DFT results

compound	space group	functional	result
NbW₅	No. 164	PBEsol+DMFT	largest lasting moment of a d shell in the paramagnet 0.000 μB; largest instantaneous moment of a d shell 1.692 μB; mass enhancement of the quasiparticles 1.012
Nb₅Ge	No. 65	PBEsol	longitudinal speed of sound in a polycrystal 5.147 km/s; transverse speed of sound in a polycrystal 2.038 km/s; elastic Debye temperature 267.3 K